First-principles data

## clean RuAl(110) surface, surface Ru atom (bonded to 6 Al and 4 Ru, and to Cl of the adsorbate; level with the adsorbate-free surface's top heavy atom; one of 2 alike) beside reacted MoCl5 (split into Cl4Mo (on Al and Ru) and Cl (on Al and Ru)), coverage 1.00 × 10¹⁴ cm⁻²
PBEsol ΔSCF on r²SCAN+rVV10 geometries results
remark: its lab check passed, but had no case like this; other products may be lower
Ru 3d5/2 BE shift from the substrate signal: -0.04 eV

## CF4 adsorbed on Ru(0001)
detailed balance with unit sticking on r²SCAN+rVV10//rev-vdW-DF2 results
remark: the same calculation in rev-vdW-DF2 missed its lab check on binding energies
log10(kd/s⁻¹) for desorption at 200 °C: 12.6
log10(kd/s⁻¹) for desorption at 300 °C: 12.8
log10(kd/s⁻¹) for desorption at 400 °C: 13.0

## homogeneous gas reaction in which RhCl(CO)2 oxidatively adds CH3CH2I to afford Rh(C2H5)ClI(CO)2
transition-state theory with Eckart tunneling on PBE0-D3(BJ)//ωB97X-D3(BJ) results
remark: the same calculation in ωB97M-V missed its lab check on rates; may be far slower at low pressure; backside and radical paths weren't searched
log10 k at 100 °C (high-pressure limit, k in cm³ molecule⁻¹ s⁻¹): -16.4
log10 k at 200 °C (high-pressure limit, k in cm³ molecule⁻¹ s⁻¹): -16.2
log10 k at 300 °C (high-pressure limit, k in cm³ molecule⁻¹ s⁻¹): -16.0
log10 k at 400 °C (high-pressure limit, k in cm³ molecule⁻¹ s⁻¹): -15.8

## amorphous HfSiO4, reaction Hf-O + H2O → Hf-OH + H-O of one molecule with one Hf-O bond, at one 2.07 Å bond picked as typical, with the attacked Hf bonded to 6 O, and the leaving O to 3 Hf at angles of 98° and 138° to the bond
r²SCAN+rVV10 results
remark: a learned potential made the glass; other bonds change too; the attacked bond doesn't fully break
zero-point energy correction to the transition-state energy relative to the free gas and the empty glass: -0.01 eV
ZPVE contribution to the reaction energy ΔEr (w.r.t. the gas-phase reactant and guest-free glass): 0.09 eV

## 4H-silicon carbide, B_i center, 4H phase, +3 charge state, C_3v configuration
r2SCAN meta-GGA results
⟨d(B–C)⟩ over 4 C neighbors of the defect B: 1.746 Å
total magnetic moment (spin contribution): 0 μ_B

## reaction Mo(Cp)* + H* → Mo* + CpH* on Mo(111)
rev-vdW-DF2 results
remark: this method missed its lab check; only an estimate, as no saddle converged
E_act vs. separately adsorbed reactants: 2.15 eV

## monoclinic zirconia (P2_1/c), Vac_Zr center, μ_tot(q = 0) = 0 μB, μ_tot(q = -1) = 1 μB
r2SCAN meta-GGA results
mass-weighted displacement ΔQ between charge states 0 and -1: 5.18 amu^½ Å
ΔR_max between charge states 0 and -1: 0.77 Å

## diffusion of the Si self-interstitial along the coincidence interface of tetragonal MoSi2(110) with N-terminated WC-type TaN(0001), 4:9 heterointerface supercell, azimuthal angle 0.1°, misfit strain of 2.8% and 2.5% accommodated in TaN
DFT (PBEsol) results
remark: the same calculation in r2SCAN missed its lab check; an idealized interface
ΔE_seg (reference: same defect in bulk MoSi2, negative = segregation favored): -6.52 eV

## amorphous InGaZnO4 of low density (5.24 g/cm³), O atom (bonded to 2 Ga and 1 Zn; 3.58 Å from the defect) at an O vacancy holding one H (charge +1; as H on metal; the missing O was bonded to 1 In and 2 Zn; nearest metals Zn at 1.8 Å, In at 2.2 Å, Zn at 2.9 Å, Ga at 3.1 Å and Ga at 3.2 Å)
HSE06 on r²SCAN geometries results
remark: such values missed their lab check; a learned potential made the glass
¹⁷O quadrupolar coupling constant C_Q: 5.68 MHz

## alpha-quartz silica (P3_221), Pd_Si center, M_tot = 2 μ_B at q = 0, M_tot = 1 μ_B at q = -1, metastable state at q = -1
DD-r²SCAN results
remark: the spin is unsure; a lower state was found; such values missed their lab check
ΔE_rel at q = 0, initial geometry q = -1: 1.20 eV
mean number of phonons emitted (Huang–Rhys factor) on relaxing in charge state 0 from the charge -1 geometry: 43
ħω_eff, charge state q = 0, along the 0/-1 configuration coordinate: 21 meV
ΔE_rel at q = -1, initial geometry q = 0: 1.25 eV
mean number of phonons emitted (Huang–Rhys factor) on relaxing in charge state -1 from the charge 0 geometry: 38
ħω_eff, charge state q = -1, along the 0/-1 configuration coordinate: 26 meV

## reaction Ti(N(CH3)2)4(g) + 2/3 Si3H8(g) → TiSi2(s) + 4 CH3NCH2(g) + 14/3 H2(g)
RPBE//rev-vdW-DF2 results
remark: this method missed its lab check, putting depositions too far uphill
electronic reaction energy ΔEr: 3.85 eV
reaction free energy at 200 °C with each gas at 1 bar: -1.17 eV
reaction free energy at 300 °C with each gas at 1 bar: -2.06 eV
reaction free energy at 400 °C with each gas at 1 bar: -2.95 eV

## cyclo[C(CH2CH3)CH2CH2CH2CH2] adsorbed on Ru/Si-terminated CsCl-type RuSi(110)
rev-vdW-DF2 results
net adsorbate charge (Bader partitioning of the electron density): -0.56 e
ΔΦ upon adsorption (1 adsorbate per 0.97 nm²): -0.82 eV
highest harmonic vibrational frequency of the adsorbate: 3011 cm-1